Computed values

Q: What does PBEsol on HSE06 geometries give for Co on Si's site in 4H-SiC in P63mc (4H polytype, charge -1, spin 2, on the hexagonal site of Si, about Cs symmetry, nucleus: Co with 4 C at 1.98 to 2.00 Å, part of the defect and with the most spin) (remark: not checked against measurements; the ground state is unsure; not a gapped ground state in this method; rough, as it's sensitive to the k-mesh)?
A: The quadrupole coupling eQVzz/h of ⁵⁹Co is 45.4 MHz.

Q: What does PBEsol on HSE06 geometries give for Si on N's site in wurtzite AlN in P63mc (charge 0, spin 1/2, about C1 symmetry, nucleus: N with 4 Al at 1.88 to 1.91 Å, 3.13 Å from the atom with the most spin, mean of 2 alike)?
A: The isotropic ¹⁴N hyperfine coupling a is 11.1 MHz, the axial ¹⁴N hyperfine coupling b (A∥ = a + 2b) is 3.90 MHz, the quadrupole coupling eQVzz/h of ¹⁴N is 0.24 MHz and the net spin on the atom (in its Voronoi cell) is 0.077 electrons.

Task: estimate the optB88-vdW//rev-vdW-DF2 result for AlBrI$_{3}$_ads → AlBrI$_{2}$_ads + I_ads on aluminum-terminated Al$_{3}$Ta(110) (remark: the same calculation in rev-vdW-DF2 missed its lab check; a bond is so stretched that an adsorbate may be little more than its pieces; an earlier saddle may be higher).
Answer: activation barrier from the adsorbed reactant 0.05 eV

Q: What does PBE0-D3(BJ)//ωB97X-D3(BJ) give for gaseous AlMe2Br (name: bromodimethylaluminium) (remark: not checked against measurements)?
A: The adiabatic electron affinity is 0.51 eV and the anion vertical detachment energy is 1.44 eV.

Q: What does HSE06 on r2SCAN+rVV10 geometries give for 4L MoS$_{2}$ (AbA/BcB/AbA/BcB) (sites lettered from the bottom, anions in capitals) (remark: not checked against measurements)?
A: The mean electrostatic potential at layer 2's atoms minus layer 1's (from the bottom) is -42.2 mV, the mean electrostatic potential at layer 3's atoms minus layer 2's (from the bottom) is 49.8 mV and the mean electrostatic potential at layer 4's atoms minus layer 3's (from the bottom) is -56.2 mV.

Q: What does r2SCAN-D4//ωB97X-D3(BJ) give for gaseous ReBr3 (name: rhenium tribromide) (remark: not checked against measurements)?
A: The vertical ionization energy is 8.26 eV, the adiabatic ionization energy is 7.77 eV, the vertical electron affinity is 2.37 eV, the adiabatic electron affinity is 2.35 eV and the anion vertical detachment energy is 2.79 eV.

Q: What does CCSD(T)//PBE0-D3(BJ) give for the gas-phase reaction SiEt(OMe)3 → SiH(OMe)3 + C2H4 (remark: not checked against measurements)?
A: The reaction enthalpy at 298 K is 131.1 kJ/mol.

Task: estimate the rev-vdW-DF2//r2SCAN+rVV10 result for the reaction N-H* + HfCp2Cl2 → N-Hf(C5H5)2Cl* + HCl (HfCp2Cl2 = dichlorobis(cyclopentadienyl)hafnium) at a full inhibitor layer of acetylacetone (enol) (bound by Hacac + NH2* → C5H7O2* + NH3; 3.4 per nm²) on a-Si$_{3}$N$_{4}$ slab terminated by NH$_{2}$ (4.3 nm⁻²) and NH (4.3 nm⁻²) (1.16 nm² cell) (remark: not checked against measurements; from a constrained structure, not a true saddle; its edge-sharing tetrahedra may be unusually reactive; one patch of a glass that a learned potential made; the slab has a lower form).
Answer: transition-state energy (relative to the separated reactants) 8.26 eV, activation barrier (from the adsorbed state) 8.95 eV and shift of the transition-state energy by the inhibitor (inhibited less uninhibited surface, each at its best site) 8.20 eV

Q: What does HSE06 on r2SCAN geometries give for an O atom (bonded to 3 In and 1 Zn at 2.11 to 2.49 Å) in amorphous InGaZnO4 (cooled at 3 K/ps) (defect-free, quenched sample 5) (remark: such values missed their lab check; a learned potential made the glass)?
A: The quadrupole coupling C_Q of ¹⁷O is 5.24 MHz.

Task: estimate the ωB97M-V//ωB97X-D3(BJ) result for dissociative electron capture by gaseous TeO$_{2}$Cl$_{2}$ to give TeO$_{2}$Cl⁻ and atomic chlorine (remark: not checked against measurements).
Answer: thermochemical threshold energy at 0 K -2.26 eV

Q: What does HSE06-D3(BJ) on r2SCAN+rVV10 geometries give for an R-type MoSe$_{2}$ homobilayer switching from AbA BcB to AbA CaC stacking by interlayer sliding (at -2% biaxial strain, sites lettered from the bottom, anions in capitals) (remark: not checked against measurements)?
A: The change in the electrostatic potential step (vacuum above minus below) is 78.0 mV and the switchable 2D polarization (half the magnitude of the change in the vertical dipole per area) is 0.345 pC/m.

Task: estimate the BEEF-vdW on rescaled rev-vdW-DF2 geometries result for substitutional N at the Mo site 3.1 Å below the Si-terminated (112) surface of tetragonal MoSi$_{2}$ (N relaxes off the site) (remark: the same calculation in rev-vdW-DF2 missed its lab check on pure metals).
Answer: substitution energy (N taken from gaseous NH3 minus 3/2 H2, Mo returned to solid Mo) 4.05 eV and segregation energy (from the like site 5.0 Å deep, negative if this site is favored) -1.17 eV

Q: What does HSE06 ΔSCF on r2SCAN+rVV10 geometries give for a C atom (bonded to H and 2 O) of intact adsorbed HCOOH on clean (101) face of TiO$_{2}$ in the anatase structure (coverage 0.86 per nm²) (remark: not checked against measurements; less sure, as electrons probably drifted into a level that the hole pulls down)?
A: The core-level C 1s binding-energy shift (relative to C bonded to H and 2 O in gaseous HCOOH) is -0.61 eV.

Q: What does r2SCAN on r2SCAN+rVV10 geometries give for substitutional W_Hf defect at the (010) 180° domain wall of Pca2_1 HfO$_{2}$ (with the tetragonal pattern reversed and the polar layers in register, which is locally Pbca, charge +2, defect at (0, 0, 0) of the non-polar parent's cell, one defect per 106 Å² of wall, wall moving with oxygen crossing the cation plane) (remark: not checked against measurements; uncorrected for its images' field, which can attract the wall)?
A: The barrier for the wall to step through the defect (easier direction) is 1.557 eV, the barrier for the wall to step through the defect (harder direction) is 1.593 eV, the highest overall climb for the wall to pass the defect (easier direction) is 1.852 eV and the highest overall climb for the wall to pass the defect (harder direction) is 1.853 eV.

Task: estimate the HSE06 result for the Cd$_{i}$ defect in Si (net spin 0 μB at charge +2 and 1 μB at charge +1) (remark: one charge is never the lowest (negative U); such energies were too low in their lab check).
Answer: vertical emission energy if radiative (electron capture at charge +2) 0.54 eV, vertical photoionization energy (electron release from charge +1) 0.56 eV, vertical emission energy if radiative (hole capture at charge +1) 0.58 eV and vertical photoionization energy (hole release from charge +2) 0.60 eV

Q: What does rev-vdW-DF2 give for a stack of α-In2Se3-type Ga2Se3 (fourfold side up), α-In2Se3-type Ga2Se3 (fourfold side down) and α-In2Se3-type Ga2Se3 (fourfold side down) (bottom to top) in AcBbA BcCaB CaAbC stacking (sites lettered from the bottom, anions in capitals) (remark: not checked against measurements)?
A: The lattice constant (fixed at the lone layer's) is 3.808 Å.

Q: What does LAK on r2SCAN geometries give for an O atom (bonded to 1 In and 3 Zn; 2.74 Å from the defect) at interstitial H (charge -1; as H on metal; nearest metals Zn at 1.8 Å, In at 1.9 Å, Zn at 2.0 Å, Zn at 3.0 Å and In at 3.1 Å) in amorphous In-Zn oxide (In:Zn = 1:1) (remark: such values missed their lab check; a learned potential made the glass; it may ionize in a larger cell; usually not the lowest form at this charge; the sign means little, as η is near 1)?
A: The quadrupole coupling C_Q of ¹⁷O is 2.29 MHz.

Q: What does r²SCAN give for an In atom (bonded to 5 O at 2.03 to 2.26 Å) in In-Zn-O in the amorphous phase (In:Zn at. ratio 1:3) (defect-free, quenched sample 3) (remark: such values missed their lab check, which had only other elements; a learned potential made the glass)?
A: The quadrupole coupling C_Q of ¹¹⁵In is -287 MHz and the field-gradient asymmetry η is 0.62.

Task: estimate the rev-vdW-DF2 with spin-orbit coupling result for 3L WSe$_{2}$/MoSe$_{2}$/WSe$_{2}$ (AbA BcB CbC, bottom → top) (sites lettered from the bottom, anions in capitals, strained to a common lattice) (remark: not checked against measurements).
Answer: share of the conduction band minimum on layer 2 from the bottom 59 % and share of the conduction band minimum on layer 3 from the bottom 11 %

Q: What does harmonic transition-state theory on RPBE//rev-vdW-DF2 give for the reaction CF3CHO* → CF3CO* + H* on Rh(211)?
A: The log10 of the forward rate constant in s⁻¹ (200 °C) is 11.0, the log10 of the forward rate constant in s⁻¹ (300 °C) is 11.4, the log10 of the forward rate constant in s⁻¹ (400 °C) is 11.7, the log10 of the backward rate constant in s⁻¹ (300 °C, per site at unit coverages) is 9.2 and the log10 of the reaction probability per collision from the gas (300 °C) is -0.6.

Task: estimate the r2SCAN+rVV10 result for a 2-atom Ir cluster on α-cristobalite SiO2(101) with 4.9 Si-CH3 per nm² (remark: this method missed its lab check; reactions weren't searched for, so a lower one may exist).
Answer: energy of a form that breaks surface bonds, relative to the lowest intact form -2.25 eV

Task: estimate the rev-vdW-DF2 result for the decomposition of chemisorbed or physisorbed SiHI$_{2}$ to surface-bound SiHI and I on Co/Si-terminated CoSi(100) (remark: this method missed its lab check).
Answer: activation barrier from the adsorbed reactant 0.09 eV

Q: What does r2SCAN-D4//ωB97X-D3(BJ) give for the gas-phase dissociative ionization e⁻ + ZnCl(iPr-amd) → ZnCl + iPr-amd⁺ (rearranged) + 2 e⁻ (iPr-amd: N,N'-diisopropylacetamidinato) (remark: not checked against measurements)?
A: The thermochemical threshold energy at 0 K is 9.31 eV.

Task: estimate the r2SCAN+rVV10 result for the reaction O-H* + SiMe3(NMe2) → O-SiMe3* + HNMe2 (first ligand exchange) on hydroxylated m-HfO$_{2}$(001), OH_br density = 7.6 nm⁻² (br = bridging) (1.06 nm² cell).
Answer: zero-point correction to the activation barrier (from the adsorbed state) 0.04 eV, zero-point correction to the transition-state energy (relative to the separated reactants) 0.04 eV, zero-point correction to the adsorption energy before reaction 0.00 eV and zero-point correction to the reaction energy (from the separated reactants to the separated products) 0.05 eV

Task: estimate the harmonic transition-state theory on RPBE//rev-vdW-DF2 result for the reaction MoCl$_{5}$* + B* → MoCl$_{4}$* + BCl* on Mo(110) precovered with 23.2 B per nm² (1.12 nm² cell) (remark: an adsorbed state may be short-lived; the barrier may be too low, as DFT didn't follow the whole path; DFT didn't follow the whole path).
Answer: log10 of the backward rate constant in s⁻¹ (300 °C, per site at unit coverages) -11.9

Q: What does rev-vdW-DF2 give for S substituting for Al at the coincidence interface of Al-terminated θ-CuAl2(001) with two sheets of graphene (one solute atom per 1.08 nm², matched at 3:20 surface cells, rotated by 15°, graphene strained by 3.5% and -0.4%) (remark: the same calculation in r2SCAN missed its lab check; an idealized interface, with no sites tried inside the graphene)?
A: The Rice-Wang change in the work of separation per solute atom (negative if embrittling) (solute on the graphene fracture surface) is 3.89 eV.

Q: What does r2SCAN+rVV10 on r2SCAN geometries give for (111) cleavage through a layer of substitutional Nb on Cu sites in Cu in Fm$\bar{3}$m, #225 (4.52 Nb per nm² or 1 per 4 primitive cells of the plane, neutral cell, cut between atomic planes 2.06 Å apart) (remark: not checked against measurements)?
A: The relaxed work of separation (both faces together) is 3.61 J/m².

Task: estimate the ωB97M-V//ωB97X-D3(BJ) result for the gas-phase conversion of AlH(CH$_{3}$)$_{2}$ to AlH(N(CH$_{3}$)$_{2}$)(CH$_{3}$) by SiH$_{3}$N(CH$_{3}$)$_{2}$ with SiH$_{3}$CH$_{3}$ as the byproduct (remark: not checked against measurements).
Answer: reaction enthalpy at 298 K -49.5 kJ/mol, Gibbs energy of reaction at 100 °C and 1 bar -40.1 kJ/mol, Gibbs energy of reaction at 200 °C and 1 bar -37.9 kJ/mol, Gibbs energy of reaction at 300 °C and 1 bar -35.8 kJ/mol and Gibbs energy of reaction at 400 °C and 1 bar -33.7 kJ/mol

Task: estimate the r2SCAN + transition-state theory result for H interstitial in amorphous In-Ga-Zn-O (In:Ga:Zn = 3:1:1) (168-atom sample no. 6) (remark: a learned potential made the glass; the activation energy is too high, to judge by measurements).
Answer: log10 of the defect's diffusivity in cm²/s (charge +1, at 100 °C) -22.1, log10 of the defect's diffusivity in cm²/s (charge +1, at 200 °C) -17.8, log10 of the defect's diffusivity in cm²/s (charge +1, at 300 °C) -15.0 and log10 of the defect's diffusivity in cm²/s (charge +1, at 400 °C) -13.0

Q: What does transition-state theory on rev-vdW-DF2//r2SCAN+rVV10 give for the reaction [C5H6O2]H* + Ta(NMe2)5 → [C5H6O2]Ta(NMe2)4* + HNMe2 (Ta(NMe2)5 = pentakis(dimethylamido)tantalum) at a full inhibitor layer of acetylacetone (enol) (bound by Hacac → C5H7O2* + ½ H2; 2.5 per nm²), less one molecule per cell, on clean (0001) surface of ruthenium (1.57 nm² cell, gas at 10 Pa) (remark: not checked against measurements; with estimated vibrations)?
A: The log10 of the net rate per site in s⁻¹, ignoring competing reactions (150 °C) is -1.5, the log10 of the net rate per site in s⁻¹, ignoring competing reactions (250 °C) is -2.5 and the log10 of the net rate per site in s⁻¹, ignoring competing reactions (350 °C) is -3.2.

Q: What does transition-state theory on CCSD(T)//PBE0-D3(BJ) give for the gas-phase reaction Ti(NMe2)(OMe)3 → TiH(OMe)3 + MeN=CH2 (remark: not checked against measurements)?
A: The log10 of the high-pressure rate constant in s⁻¹ (200 °C) is -8.5, the log10 of the high-pressure rate constant in s⁻¹ (300 °C) is -4.7 and the log10 of the high-pressure rate constant in s⁻¹ (400 °C) is -2.0.

Task: estimate the r2SCAN+rVV10 result for the removal of one surface atom as GeF2(g) on bare buckled-dimer Ge(100), p(2×2) cell, following fluorine adsorption to 1.6 × 10¹⁴ cm⁻² (1.28 nm² cell) (remark: not checked against measurements; an upper bound).
Answer: removal energy (at the easiest site found, with any ligands taken from the surface) 3.29 eV